Calculated properties

## unsupported w-GaN(11-20) film (P6_3mc, 10 cation layers), 3 H2O(ads) per side per cell, cell area 29 Å²
r2SCAN+rVV10 results
remark: not checked against measurements; some molecules are loosely bound and turn easily; sensitive to the arrangement of H
mean Bader charge of OH bound to 1 cation (at the face with the higher vacuum level): -0.66 e